{"compound": "SiO2 on the Si3N4 substrate", "system": "N atom (bonded to 2 Si at 1.67 to 1.73 Å and 1 Al at 1.85 Å; bonded to the added Al; 2.9 Å into the amorphous Si3N4 from the interface) at a Si dangling bond (backed by three N) with Al in place of the Si (charge -3; spin moment 1 μB; 2.1 Å into the amorphous Si3N4 from the interface) in a stack", "method": "HSE06 ΔSCF", "remark": "atoms' shifts narrowly missed their lab check; one small model of the interface; the mean of any spin-split line", "defect-induced shift in the N 1s binding energy of the same atom [eV]": -2.78}
{"compound": "Si3N4 on (001) silicon", "system": "N atom (bonded to 1 H at 1.01 Å and 2 Si at 1.72 to 1.74 Å; bonded to the added H; 4.5 Å into the amorphous Si3N4 from the interface) at interstitial H (charge +1; 4.2 Å into the amorphous Si3N4 from the interface) in a stack", "method": "PBEsol ΔSCF on HSE06 geometries", "remark": "atoms' shifts narrowly missed their lab check; one small model of the interface", "N 1s core-level shift with respect to the mean binding energy in the interior of a-Si3N4 without the defect [eV]": 0.63, "nitrogen 1s chemical shift excluding final-state screening, referred to the average photoemission line inside the amorphous Si3N4 film without the defect [eV]": 0.40, "final-state contribution to the N 1s core-level shift relative to the mean line inside defect-free amorphous Si3N4 [eV]": 0.23}
{"compound": "monoclinic HfO2", "space_group": "P2_1/c, No. 14", "system": "Ti–N complex (TiHf–NO), charge +3, on the O site with 3 Hf at 2.04 to 2.14 Å, atom: N with 2 O at 1.44 to 1.46 Å, 1 Ti at 1.99 Å and 2 Hf at 2.47 to 2.81 Å, part of the defect", "method": "r2SCAN ΔSCF", "remark": "such values missed their lab check", "ΔEB(N 1s) relative to N_O (q = -1) [eV]": 6.70, "initial-state component of the N 1s XPS chemical shift, referenced to nitrogen substituting for oxygen in the -1 charge state [eV]": 6.28, "N 1s XPS shift due to final-state effects (referenced to nitrogen substituting for oxygen in the -1 charge state) [eV]": 0.42}
{"compound": "clean W(110) surface", "system": "N atom (bonded to 2 H and C, and to W of the surface) of intact adsorbed BuNH2, adsorption density 0.88 nm⁻²", "method": "RPBE ΔSCF on r2SCAN+rVV10 geometries", "remark": "not checked against measurements", "core-level N 1s binding-energy shift (relative to N bonded to 2 H and C in gaseous BuNH2, after adding the adsorbate-free surface's work function) [eV]": -0.01}